According to DFT-PBEsol, orthorhombic WCr2Si6 [No. 21] (biaxially strained by +2% in the (001) plane, cell otherwise fixed) has a mean distance to the closest neighbouring atom of 2.477 Å, a minimum first-shell distance around W of 2.559 Å and a largest W–ligand distance in the first coordination shell of 2.631 Å.
At the DFT-PBEsol level, InGa2Al3As6 [Pm] (+3% shear strain between [010] and [001]) shows a mean distance to the closest neighbouring atom of 2.468 Å, a minimum first-shell distance around In of 2.573 Å and a largest In–ligand distance in the first coordination shell of 2.608 Å.